[r²SCAN+D3(BJ)] monoclinic GaInSe3 [P21/m], two-dimensional structure, 3-layer: hole effective mass (harmonic mean over directions) = 0.569 m_e
[r²SCAN] monoclinic Ag2MgSeSnTe3 [Cm]: hole effective mass (harmonic mean over directions) = 0.196 m_e, excess enthalpy over a mechanical mixture of I-42m MgAg2SnTe4 and I-42m MgAg2SnSe4 = 6.026 meV/atom
[rVV10] ScTl5S4 [C2/m], sheet, 1 layer (remark: doubtful: the gap is so narrow that the bands may be inverted): hole effective mass (harmonic mean over directions) = 0.283 m_e
[rMS-RPBEl] trigonal discandium trisulfide [P-3m1], two-dimensional structure, 1-layer (remark: doubtful): hole effective mass (harmonic mean over directions) = 0.380 m_e
[r²SCAN+D3(BJ)] trigonal I2La2Pb [P-3m1], two-dimensional structure, 2-layer: hole effective mass (harmonic mean over directions) = 0.565 m_e
[r²SCAN+D3(BJ)] trigonal GeInS3 [P-31m]: hole effective mass (harmonic mean over directions) = 1.250 m_e
[PBEsol] BaCaY4O8 [F-43m]: hole effective mass (harmonic mean over directions) = 1.737 m_e, polycrystalline shear modulus in the Voigt-Reuss-Hill approximation = 39.35 GPa, Young's modulus (Voigt–Reuss–Hill average) = 106.0 GPa, maximum zone-centre phonon frequency ω_max of the modelled cell = 571.5 cm⁻¹, excess enthalpy over a mechanical mixture of Fd-3m BaY2O4 and Fd-3m CaY2O4 = 9.900 meV/atom, polycrystalline Poisson's ratio ν (Hill average) = 0.347
[vdW-DF-C09] monoclinic CdCsLiO2 [C2/m]: hole effective mass (harmonic mean over directions) = 2.063 m_e
[rVV10] ZrTeS4 [P2/m], sheet, 4 layers (remark: doubtful): hole effective mass (harmonic mean over directions) = 0.185 m_e
[HSE06] cubic Be3HgTe4 [P-43m]: hole effective mass (harmonic mean over directions) = 0.275 m_e, polycrystalline shear modulus in the Voigt-Reuss-Hill approximation = 30.76 GPa, Young's modulus (Voigt–Reuss–Hill average) = 77.82 GPa, c11 = 85.65 GPa, c12 = 39.96 GPa, c44 = 37.53 GPa
[r²SCAN] orthorhombic AuBr2CuI4Rb2 [Fmmm]: hole effective mass (harmonic mean over directions) = 0.285 m_e
[r²SCAN] tetragonal LiRbS2Zn [I-4m2] (remark: doubtful): hole effective mass (harmonic mean over directions) = 0.868 m_e
[r²SCAN+rVV10] CdI2-type silicon(IV) sulfide, two-dimensional structure, 1-layer: hole effective mass (harmonic mean over directions) = 0.329 m_e
[LAK] trigonal AlGeO3 [P-31m]: hole effective mass (harmonic mean over directions) = 0.718 m_e
[WC] V4Co4Si3Ge [P-43m] (remark: doubtful): hole effective mass (harmonic mean over directions) = 0.693 m_e
[rev-vdW-DF2] AsSeCl [P3m1], sheet, 1 layer: hole effective mass (harmonic mean over directions) = 0.799 m_e
[PBEsol] tetragonal Br2Cl4Rb2Ti [I4/mmm] (remark: doubtful): hole effective mass (harmonic mean over directions) = 1.256 m_e
[r²SCAN+D3(BJ)] rhombohedral Bi2S2Se [R-3m]: hole effective mass (harmonic mean over directions) = 0.728 m_e
[vdW-DF-cx] tetragonal KNa2O4V [I-42m] (remark: doubtful): hole effective mass (harmonic mean over directions) = 3.854 m_e
[HSE06+D3(BJ)] Sb2SeTe2 [P2/m] (remark: doubtful: the gap is so narrow that the bands may be inverted): hole effective mass (harmonic mean over directions) = 0.047 m_e
[r²SCAN] orthorhombic AsBi2K8Rb4Sb [Imm2] (remark: doubtful): hole effective mass (harmonic mean over directions) = 4.713 m_e
[PBEsol] rhombohedral InLu3S6 [R-3]: hole effective mass (harmonic mean over directions) = 1.644 m_e
[PBEsol] monoclinic F5GaPb [C2/c]: hole effective mass (harmonic mean over directions) = 2.373 m_e
[r²SCAN] monoclinic BiCuSe3Sr [P21/m] (remark: doubtful): hole effective mass (harmonic mean over directions) = 1.276 m_e